Calculated properties

## R-type WSe2 homobilayer switching from AbA BcB to AbA CaC stacking by interlayer sliding, under 0.5 GPa of vertical compressive stress, atomic planes lettered upward, capitals mark anions
LDA results
remark: not checked against measurements
2D elastic constant C11 of one layer: 133.7 N/m
2D elastic constant C12 of one layer: 23.4 N/m